In the lab, Ga2O3 (C2/m) shows a band gap of 4.9 eV (direct).
Task: estimate the AM05 result for gallium oxide (Ga2O3) in No. 60.
Answer: calculated bandgap 2.60 eV

Q: What does SevenNet-l3i5 (machine-learned potential) give for IrBaSiO6 in No. 149?
A: The lowest zone-center optical phonon frequency (negative if imaginary) is 84.99 cm^-1.